NbReSi$_{4}$ (C2/m, #12); PET-OMat-S (machine-learned potential); energy of formation -0.43 eV per atom
Mg$_{3}$CdZn$_{2}$O$_{6}$ (P3m1, #156), substitutional N impurity at the O site (site 2 of 6), N doping level: 16.7%; rSCAN (remark: doubtful); net spin moment of the cell 1 μB; largest spin moment on one atom 0.630 μB
Li$_{2}$ZrMoO$_{6}$ (R3, #146); PBEsol; lattice constant a 5.237 Å; lattice constant c 14.04 Å
Pb$_{4}$Al$_{2}$TaNbO$_{12}$ (I4/mmm, #139); SevenNet-l3i5 (machine-learned potential); energy of formation -2.14 eV per atom